Simulation summary

[r²SCAN] SiCO4 (No. 1): mixing energy relative to SiO2 and CO2 in the P1 structure = 31.89 meV per atom
[HSE06] Si3CO8 (No. 5): mixing energy relative to SiO2 and CO2 in the P1 structure = 45.58 meV per atom